Calculated properties

## CuRh9V2 (space group P4/mmm, tetragonal)
r2SCAN meta-GGA results
L* value: 90
a* value: 0.00
b*: 1
metric chroma C*_ab: 1

## Au3CaSr (space group Cmcm, orthorhombic)
r2SCAN meta-GGA results
L* value: 75
a* value: -3
b*: 8
metric chroma C*_ab: 9